Simulation summary

Compound & Space group & Case & Theory & Electron effective mass m* [mₑ] & lab value \\
\hline
CdTe & - & in the unit cell of HgTe & GGA-PBEsol & 0.05 & unstrained CdTe (cubic, F-43m): electron mass 0.096 m_e \\
CaHfTa2O8 & P2, no. 3 & under uniaxial strain of -2.4% in the [001] direction & optB88-vdW & 1.44 & - \\
Ba3Sn2TiO9 & P4/mmm, no. 123 & biaxially strained by +1.6% in the (100) plane & BLYP & 0.21 & - \\
Y2Al5GaN8 & P4/mmm & - & GGA-PBEsol & 0.22 & - \\